First-principles data

formula	symmetry	method	result
V4AuGeN2	P-6m2	r²SCAN	volume magnetization μ0M 0.011 T; spin polarization ratio at the Fermi level 15 %
AgZn2MnSe4	I-42m	r²SCAN	volume magnetization μ0M 0.24 T; spin polarization ratio at the Fermi level 100 %
Na6(AsF6)F6	P-1	r²SCAN	volume magnetization μ0M 0.046 T
MoFeNiRh	I-4m2	r²SCAN	volume magnetization μ0M 0.60 T; spin polarization ratio at the Fermi level -6 %
Na2CdUBr8	P2/m	r2SCAN+U	volume magnetization μ0M 0.060 T
Rb2PbRh3F12	R-3m	r²SCAN	volume magnetization μ0M 0.040 T; spin polarization ratio at the Fermi level 100 %
VOBr2	Immm	r2SCAN+U+rVV10	volume magnetization μ0M 0.14 T
K4LiCe3S8	R-3m	r2SCAN+rVV10	volume magnetization μ0M 0.028 T; spin polarization ratio at the Fermi level 100 %
ordered Hf0.5Ti0.5Zn2	F-43m	r²SCAN	volume magnetization μ0M 0.31 T; spin polarization ratio at the Fermi level 15 %
Na2Co(SO4)2·4H2O	P2_1/c	r2SCAN+U	volume magnetization μ0M 0.14 T
Ba(VO)2(HSeO3)2(SeO3)2	P21/c	r2SCAN+U	volume magnetization μ0M 0.077 T
MgFe4Pt5	P4/mmm	r²SCAN	volume magnetization μ0M 1.18 T; spin polarization ratio at the Fermi level -55 %
FeNi4Pt	Cmmm	r²SCAN	volume magnetization μ0M 1.10 T; spin polarization ratio at the Fermi level -53 %
KZnCrF6	P-31c	r2SCAN+U	volume magnetization μ0M 0.26 T
MnBr4	C2/c	r2SCAN+U+rVV10	volume magnetization μ0M 0.26 T; spin polarization ratio at the Fermi level 95 %
V2CoRh6	Fmmm	r²SCAN	volume magnetization μ0M 0.12 T; spin polarization ratio at the Fermi level -1 %
Sc3Am(BO3)4	C2	r²SCAN	volume magnetization μ0M 0.32 T
Ag5UCl12	P-1	r2SCAN+rVV10	volume magnetization μ0M 0.078 T; spin polarization ratio at the Fermi level -74 %
Cs3CrCl7	P2_1/c	r2SCAN+U+rVV10	volume magnetization μ0M 0.069 T; spin polarization ratio at the Fermi level 98 %
K4CeY3S8	R-3m	r2SCAN+rVV10	volume magnetization μ0M 0.028 T
RaEuTe2	R-3m	r2SCAN+rVV10	volume magnetization μ0M 0.50 T; spin polarization ratio at the Fermi level 98 %
RbZn2NpCl8	R-3	r2SCAN+rVV10	volume magnetization μ0M 0.14 T
Y4AlBi	F-43m	r²SCAN	volume magnetization μ0M 0.045 T; spin polarization ratio at the Fermi level -37 %
TiMn3Ga2C2	P3m1	r²SCAN	volume magnetization μ0M 0.38 T; spin polarization ratio at the Fermi level -22 %